Simulation summary

| formula | space group | case | method | remark | result |
|---|---|---|---|---|---|
| vacancy-ordered double perovskite Rb2SeBr6 | Fm-3m | at 8 GPa | r2SCAN | - | m<sub>e</sub>* 0.24 m0 |
| tetragonal strontium lutetium ruthenium oxide (Sr<sub>2</sub>LuRuO<sub>6</sub>) | P4/mmm, no. 123 | - | PBEsol | not the ground state | formation energy -2.4 eV per atom |